DFT results

La₄AgGeN (Cmcm)
functional: r2SCAN
volume: 28 Å³/atom

Sc₂Fe₂Ga (Immm)
functional: r2SCAN
electrons per atom (filled shells, Ga 4p): 2.8
band centre from the Fermi level (filled shells, Ga 4p): -2.88 eV

CrRh2Ir (Amm2)
functional: r2SCAN
volume: 14 Å³/atom

Cs₂TlHg₂F₇ (I4/mmm)
functional: r2SCAN
electron density of states mass: 0.82 m_e
effective density of conduction states at 300 K: 1.9e+19 per cm³
distance to the next conduction band: 0.51 eV
hole mass: 1.8 m_e
hole density of states mass: 10 m_e
effective density of valence states at 300 K: 8.5e+20 per cm³